DFT results

Compound	Case	Theory	Remark	Result
H-covered Si(001)-2×1	reaction Si3H8(g) + H* → Si2H5* + SiH4(g) (exchange with a surface group; the molecule's Si atom gives one of its own H atoms to the leaving group, and takes the surface's) at a surface Ge atom next to Si, 2.36 nm² cell	r²SCAN+rVV10	-	lower-bound estimate of the transition structure's imaginary frequency 107 cm^-1
OH-terminated α-cristobalite SiO2(101), 4.9 single SiOH/nm²	reaction O-GaMe2* + H2O → O-GaMe(OH)* + CH4 (co-reactant's ligand exchange; following O-H* + GaMe3 → O-GaMe2* + CH4; the grafted Ga is bonded to one O and one OH of the surface), slab model with a 1.63 nm² lateral cell	r²SCAN+rVV10	-	lower-bound estimate of the transition structure's imaginary frequency 1094 cm^-1
H-terminated Si(100)-(2×1) with one H per dimer atom	reaction Si-H* + Si2Cl6 → Si-Cl* + SiH(SiCl3)Cl2 (ligand's swap with surface hydrogen; SiCl3 = trichlorosilyl), simulation box cross-sectional area: 1.18 nm2	r²SCAN+rVV10	so low a frequency is only rough	lower bound on the imaginary barrier frequency ω‡ 145 cm^-1
β-Si3N4(0001) surface with 6.0 NH2 groups and 6.0 NH groups per nm²	etch step (*N)2(*NH)Si(SH) + HF(g) → (*N)2(*NH)SiF + H2S(g) (HF replacing SH), simulation box with 1.50 nm² in-plane area	r²SCAN+rVV10	so low a frequency is only rough	TS imag. freq. (lower limit) 177 cm^-1
H-terminated Ge(100)-(2×1) (one H per dimer atom)	etch step (*Ge)GeF3 + HF(g) + H2O(g) → *GeH + GeF4(g) + H2O(g) (HF breaking the last Ge-Ge back bond, with H2O as the proton's relay; once the site has reacted with 2 HF), simulation box with 1.28 nm² in-plane area	r²SCAN+rVV10	-	TS imag. freq. (lower limit) 1050 cm^-1
clean TiO2 anatase (101)	etch step SOCl2(g) → Cl (on 1 Ti) + SOCl (on 1 O and 1 Ti) (SOCl2 breaking its S-Cl bond), simulation box with 1.16 nm² in-plane area	r²SCAN+rVV10	so low a frequency is only rough	TS imag. freq. (lower limit) 189 cm^-1
bare tungsten(110)	reaction CoCp2 → C10H9Co* + H* (by C-H scission; CoCp2 = bis(cyclopentadienyl)cobalt), 1.13 nm² of surface per supercell	r²SCAN+rVV10	-	minimum possible magnitude of the transition state's imaginary frequency 601 cm^-1; zero-point energy of the transition state less that of the separated reactants -0.17 eV